Calculated properties

According to HSE06+D3, a sheet of GaAlS3 (space group Cmc21) (2 layers) has an average nearest-neighbor distance of 2.275 Å, a geometric thickness (center to center of the outermost atoms) of 16.16 Å and an average layer-to-layer distance of 9.422 Å.
At the PBEsol level, the (100) surface of Ti5Sb (space group Cmmm) (12.0 Å film) shows a work function Φ of 4.00 eV.
According to HSE06, ordered Cd0.5Zn0.5S0.75Se0.25(11-20) (space group R3m) (t_film = 10.0 Å) has an average nearest-neighbor distance of 2.398 Å, a film thickness (nucleus to nucleus) of 8.620 Å and a separation of the closest pair of atoms of 2.268 Å.
According to HSEsol, ScCo4Sb2(100) (space group P42/mnm) (t_film = 7.3 Å) (remark: doubtful: it includes the strain energy of another functional's geometry) has a surface formation energy of 1.15 J m⁻².
At the r2SCAN level, a (100) film of VRhAs (~12 Å thick, outermost As replaced by Bi) (remark: doubtful) shows a work function Φ of 3.56 eV.
At the r2SCAN level, a neutral palladium vacancy defect (next to 8 Pd and 6 Sn) in Mn2Pd7Sn3 (space group I4/mmm) (24-atom supercell) shows a near-Fermi-level density of states (DOS, window half-width ≈ 0.4 eV) of 0.416 states/eV per atom, a spin polarization P close to the Fermi level of -8.32 %, a total spin moment ms of the cell of 17.74 μB and a maximum site-projected spin moment of 4.305 μB.
At the r2SCAN level, CoCu2Al (space group C2/m) shows a volume per atom of 11.8 Å³ per atom.
At the MS-B86bl level, TiTaNbIr (space group F-43m) shows a calculated VBM–CBM gap of 0.00 eV.